Calculated properties

DD-PBE0 predicts that O interstitial defect in a low-density amorphous InGaZnO₄ network (4.75 g cm⁻³) (at a site where it rests at charge 0 as a peroxide ion, with O bonded to Ga at 1.91 Å, Zn at 2.03 Å, and O bonded to Ga at 1.89 Å, Zn at 2.20 Å) (remark: a learned potential made the glass; not checked against measurements, and a related check on crystals missed; one site in one model) has a transition level (0/2-) below E_c of 1.60 eV and a transition level (0/2-) above E_v of 2.67 eV.